Computed values

Compound & Space group & Case & Theory & Computed E$_{gap}$ [eV] \\
\hline
Mg$_2$Cd$_4$ZnTe$_7$ & R3m, no. 160 & - & hybrid DFT (HSE06) & 1.82 \\
Ti$_{10}$CdIn & C2/m, no. 12 & -1% uniaxial deformation along [100] & HSE12 & 0.00 \\